Calculated properties

When K2YPuO6 in Fm-3m is calculated with r²SCAN, the m*$_{DOS}$ (electrons) is 21 m₀, the effective density of states for electrons at T = 300 K is 2.4e+21 cm^-3, the E(next same-spin CB) − E(lowest CB) is 0.00 eV, the hole effective mass is 5.9 m₀, the m*$_{DOS}$,h is 27 m₀ and the effective density of states for holes at T = 300 K is 3.6e+21 cm^-3.
We ran r²SCAN+U on Au$_{3}$Ni$_{4}$YO$_{12}$ in Im$\bar{3}$, no. 204 and found that its atomic volume is 10.2 A^3/atom.
When Ga$_{5}$Zn$_{2}$Sr in Immm, no. 71 is calculated with r²SCAN, the Sr-site V$_{zz}$ is 2.02 ×10²¹ V/m², the quadrupole asymmetry parameter for strontium is 0.19, the absolute value of the nuclear quadrupole coupling constant of strontium is 14.9 MHz, the highest Sr NQR frequency is 2.47 MHz, the Zn-site V$_{zz}$ is 2.79 ×10²¹ V/m² and the quadrupole asymmetry parameter for zinc is 0.36.
When Zn$_{2}$MgCs$_{2}$S$_{4}$ in C2/m, no. 12 is calculated with r²SCAN+rVV10, the m$_{e}$* along b is 0.36 m₀, the effective electron mass at 8° to the c direction is 0.66 m₀ and the electron eff. mass (8° off the (100) normal) is 0.74 m₀.